At the DD-RSH-CAM with spin-orbit coupling level, Rb2ZnGeTe4 in I-42m shows a computed band gap of 1.59 eV.

At the r2SCAN level, a (0 0 1) slab of CeCoGa intermetallic in C2/m (spin-unpolarized) shows a work function of 2.51 eV.

According to r2SCAN+rVV10, scandium germanide (ScGe3) in Cmcm has a mass per unit volume of 5.97 g/cm³, a decomposition energy (negative if stable) of 42 meV/atom, a cohesive energy E_c of 4.52 eV per atom and a total DOS at the Fermi energy of 0.31 per eV per atom.

At the r2SCAN+rVV10 level, a (0 1 0) slab of Ta3Al intermetallic in Cmcm shows a work function of 4.86 eV.